Formula	System	Theory	Remark	Stable charge state with the Fermi level at the VBM of orthorhombic Hf$_{0.5}$Zr$_{0.5}$O$_2$ [e]	Favoured charge state with the Fermi level at the conduction band edge of orthorhombic Hf$_{0.5}$Zr$_{0.5}$O$_2$ [e]
O-vacancy defect near the Hf$_{0.5}$Zr$_{0.5}$O$_2$(100) (orthorhombic)/Al$_2$O$_3$ (amorphous) interface	1.0 Å into the amorphous Al2O3 from interface 2, at a site bonded to 2 Al + 1 Zr	r2SCAN	one site in one model; shallow levels aren't counted; a lower structure may be missing	2	0.00
oxygen at an interstitial site near the junction of orthorhombic-phase Hf$_{0.5}$Zr$_{0.5}$O$_2$(100) and amorphous SiO$_2$	0.2 Å into the orthorhombic Hf0.5Zr0.5O2 from interface 1, bonded to 1 Hf + 2 Zr at charge +1, bonded to 1 Hf + 2 Zr at charge -2	HSE06	one site in one model; shallow levels aren't counted; the defect moves or rebonds away from this site	1	-2